formula  case  theory  result
3C-carborundum  +3% biaxial strain in the (111) plane  RPBE  energy relative to the unstrained structure 30.75 meV/atom; mean biaxial stress (tension positive) 14.69 GPa
Bi2SSeTe  ultrathin sheet, +0.75% biaxial strain in its plane  PET-OMat-S (machine-learned potential)  energy relative to the unstrained structure 0.731 meV/atom; mean in-plane 2D stress (positive = tensile) 0.497 N/m